Calculated properties

When orthorhombic AuCsTe [No. 62] is calculated with an optimally tuned hybrid with spin-orbit coupling, the computed bandgap is 3.0 eV.
We ran r2SCAN+rVV10 on monoclinic AsSiTe3 [No. 10] and found that its computed bandgap is 1.0 eV.
When hexagonal MnMo2O7 [No. 176] is calculated with r2SCAN+U, the computed bandgap is 2.5 eV.
We ran GW (G₀W₀@r2SCAN) on elpasolite AlF6NaRb2 and found that its computed bandgap is 12.2 eV.
When β-osmium tetraphosphide [No. 2] is calculated with hybrid DFT (HSE06), the computed bandgap is 2.0 eV. In experiments on it, the band gap is 0.6 eV (h, triclinic, powder, 450 to 500 K, thermal gap, twice the resistivity activation energy, resistivity vs temperature).
We ran hybrid DFT (HSE06) on θ-aluminium oxide and found that its computed bandgap is 6.6 eV. In the lab, Al2O3 (C2/m) shows a band gap of 7.4 eV (θ).
We ran DFT (PBE) on monoclinic CrMo3SnV5 [No. 8] and found that its computed bandgap is 0.0 eV.
We ran r2SCAN+rVV10 on CsCuZrTeSe2 [Cmcm] and found that its computed bandgap is 0.1 eV.
When AgGaSnSe4 [I-4] is calculated with r2SCAN+rVV10, the computed bandgap is 1.3 eV. When AgGaSnSe4 (tetragonal) is measured, the band gap is 1.7 eV.
We ran hybrid DFT (HSE06) on rhombohedral KS2Sm [No. 166] (remark: 4f levels left out) and found that its computed bandgap is 3.1 eV.
When Fe4Pd3H3 [R3] is calculated with DFT (r2SCAN), the computed bandgap is 0.0 eV.
When hexagonal B4PTaV2 [No. 187] is calculated with DFT (r2SCAN), the computed bandgap is 0.0 eV.
We ran hybrid DFT (HSE06) on hexagonal F3HgRb [No. 194] and found that its computed bandgap is 3.9 eV.
We ran DD-r2SCANH with spin-orbit coupling on triclinic Bi3O7Ta [No. 2] and found that its computed bandgap is 3.8 eV.
When ScNbCo4Be2 [P4/mmm] is calculated with DFT (r2SCAN), the computed bandgap is 0.0 eV.
When cubic I6Na2Zr [No. 227] is calculated with DFT (PBE), the computed bandgap is 2.1 eV.